At the r²SCAN level, an In atom (bonded to 5 O at 2.06 to 2.25 Å) in low-density non-crystalline InGaZnO₄ (mass density 5.24 g/cm³) (defect-free, melt-quenched sample 7) (remark: such values missed their lab check, which had only other elements; a learned potential made the glass) shows a C_Q (e²qQ/h) of ¹¹⁵In of 184 MHz and an electric-field-gradient (EFG) asymmetry η of 0.77.